compound; space group; functional; result
CLi2O7PTl; P21/m, no. 11; r2SCAN shifted to the HSE06 gap; "long-wavelength refractive index 1.71; ion-clamped dielectric constant 2.92; refractive index at a wavelength of 589 nm 1.74; Δn(λ → ∞) 0.100; 589 nm birefringence 0.107; Abbe coefficient 31"
MgZr3Rh2 intermetallic; P4mm, no. 99; r2SCAN meta-GGA; average interband dielectric loss factor ε″ over the 800–2500 nm band 47